Calculations on SF6 adsorbed on amorphous HfO2 with 6.7 F per nm² (coverage 0.84 per nm², intact) with r2SCAN+rVV10 (remark: one small patch, and a learned potential made the glass; the surface is metastable, as it has a lower form) yield a shortest adsorbate–surface F–Hf distance of 2.77 Å and a largest Δr(S–F) upon adsorption of 0.032 Å.